Simulation summary

crystal & case & theory & remark & core-level Na 1s binding-energy shift (relative to interstitial Na at charge +1) [eV] \\
\hline
diamond cubic Si & sodium in an interstitial position complexed with platinum on a lattice site (Na(i)–Pt(Si)), charge -1, atom: Na with 9 Si at 2.51 to 2.85 Å and 1 Pt at 2.67 Å, part of the defect & HSE06 ΔSCF on r²SCAN geometries & such values missed their lab check, which had only other elements; the ground state's spin is unsure; one k-point can split like atoms by about 0.3 eV & -0.87 \\